Simulation summary

crystal, symmetry, method, result
FrAuPuSe3, Cmcm, r2SCAN+rVV10, EFG Vzz (Au) -11.5 ×10²¹ V/m²; EFG asymmetry parameter η at the Au site 0.12; Au quadrupolar coupling constant CQ (absolute value) 153 MHz; Au NQR frequency ν_NQR (highest line) 76.5 MHz
La3RuPt, P21/c, DFT (r2SCAN), EFG Vzz (Pt) -13.2 ×10²¹ V/m²; EFG asymmetry parameter η at the Pt site 0.64
Y2Sc3Pt2, C2/m, DFT (r2SCAN), EFG Vzz (Pt) -26.0 ×10²¹ V/m²; EFG asymmetry parameter η at the Pt site 0.75
SrLa2P, R-3m, r2SCAN+rVV10, EFG Vzz (Sr) -3.26 ×10²¹ V/m²; EFG asymmetry parameter η at the Sr site 0.00; Sr quadrupolar coupling constant CQ (absolute value) 24.0 MHz; Sr NQR frequency ν_NQR (highest line) 4.01 MHz; EFG Vzz (La) 0.32 ×10²¹ V/m²; EFG asymmetry parameter η at the La site 0.00
Ba4IrO6, R-3c, DFT (r2SCAN), EFG Vzz (Ir) -28.2 ×10²¹ V/m²; EFG asymmetry parameter η at the Ir site 0.60; Ir quadrupolar coupling constant CQ (absolute value) 556 MHz; Ir NQR frequency ν_NQR (highest line) 294 MHz
LaPtGa4, Cmcm, DFT (r2SCAN), EFG Vzz (Pt) 5.71 ×10²¹ V/m²; EFG asymmetry parameter η at the Pt site 0.50
NiPt2Au, P4mm, DFT (r2SCAN), EFG Vzz (Au) 1.02 ×10²¹ V/m²; EFG asymmetry parameter η at the Au site 0.00
Mo6Ni3IrN2, P21, DFT (r2SCAN), EFG Vzz (Ir) 1.47 ×10²¹ V/m²; EFG asymmetry parameter η at the Ir site 0.68; Ir quadrupolar coupling constant CQ (absolute value) 29.1 MHz; Ir NQR frequency ν_NQR (highest line) 15.6 MHz